biaxially strained (−1.5%) clean Ge(001)-(2×1), reaction SiHCl3(g) → SiHCl2* + Cl* (dissociative adsorption; the two halves go to the two atoms of one dimer) at whichever two nearby dimer atoms give the lowest path (bare Ge and bare Ge), A = 2.48 nm² per surface cell; rev-vdW-DF2//r2SCAN+rVV10 (remark: r2SCAN+rVV10 missed its lab check on barriers); activation energy from the adsorbed state: 0.41 eV; apparent activation energy (TS relative to the separated reactants): 0.07 eV; activation energy for the back reaction: 1.41 eV; energetic span δE, max(E_j − E_i) with state j after state i: 0.41 eV
Si(001)-2x1:H, reaction H* + H* → H2(g) (recombinative desorption) at the two atoms of one dimer (Si-H and Si-H), A = 2.36 nm² per surface cell; rev-vdW-DF2//r2SCAN+rVV10 (remark: r2SCAN+rVV10 missed its lab check on barriers); activation energy: 2.52 eV; backward barrier from the adsorbed products: 0.61 eV
OH-covered a-SiO2 with 4.1 OH nm⁻², reaction O-H* + SiH4 → O-SiH3* + H2 (first ligand exchange), A = 1.45 nm² per surface cell; HSE06-D3(BJ)//r2SCAN+rVV10 (remark: r2SCAN+rVV10 missed its lab check on barriers; one patch of a glass that a learned potential made); activation energy from the adsorbed state: 1.64 eV; apparent activation energy (TS relative to the separated reactants): 1.23 eV; backward barrier from the adsorbed products: 2.07 eV; energetic span δE, max(E_j − E_i) with state j after state i, desorption included: 1.64 eV
amorphous Si3N4, surface groups: 4.3 NH2/nm² + 4.3 NH/nm², reaction N-H* + Hf(OiPr)4 → N-Hf(OiPr)3* + iPrOH (Hf(OiPr)4 = tetraisopropoxohafnium) at a full inhibitor layer of acetic acid (bound by AcOH + NH2* → C2H3O2* + NH3; 4.3 per nm²), less one molecule per cell,, A = 1.16 nm² per cell; HSE06-D3(BJ)//r2SCAN+rVV10 (remark: not checked against measurements; crowded by its periodic images; its edge-sharing tetrahedra may be unusually reactive; one patch of a glass that a learned potential made; the slab has a lower form); activation barrier from the adsorbed state: 1.22 eV
fluorinated anatase TiO2 (101) slab with 10.3 F atoms per square nanometre, ligand transfer F* + TiCl4 → Cl* + TiFCl3, which hands Cl to a top Ti atom (originally bonded to 4 O and 2 F), surface area of 1.16 nm² per cell; HSE06-D3(BJ)//r2SCAN+rVV10 (remark: r2SCAN+rVV10 missed its lab check on barriers; a lower path may exist); activation energy from the adsorbed state: 0.82 eV; energy of the transition state relative to the isolated reactants: 0.27 eV; backward barrier from the adsorbed product state: 0.84 eV; highest overall barrier between any state and a later state, with the desorption step counted: 0.82 eV
Si0.5Ge0.5(100)-(2×1), with one H on each dimer atom, etch step (*Ge)Ge(OH)3 + H2O(g) → *GeH + Ge(OH)4(g) (H2O breaking the last Ge-Ge back bond; once the site has reacted with 2 H2O), 1.22 nm² cell; RPBE//r2SCAN+rVV10 (remark: r2SCAN+rVV10 missed its lab check on barriers; one random arrangement of the alloy); activation energy from the adsorbed state: 1.57 eV; energy of the transition state relative to the isolated reactants: 1.39 eV; backward barrier from the adsorbed product state: 1.47 eV